First-principles data

compound & functional & remark & thermochemical threshold energy at 0 K [eV] \\
\hline
the gas-phase dissociative ionization e⁻ + NiO2 → NiO + O⁺ + 2 e⁻ & PBE0-D3(BJ)//ωB97X-D3(BJ) & not checked against measurements; a ground state's spin is unsure & 16.91 \\
reaction AlHBr$_{2}$(g) + e⁻ → AlHBr⁺(g) + Br⁻(g) + e⁻ & B2GP-PLYP-D3(BJ)//ωB97X-D3(BJ) & not checked against measurements & 8.32 \\